Computed values

Within PBEsol+DMFT, Co6TaTi5 (#65) is found to have a largest persistent d-electron local moment in the paramagnet of 0.550 Bohr magnetons, a largest instantaneous d-shell magnetic moment of 1.624 Bohr magnetons and a quasiparticle mass renormalisation of 1.757.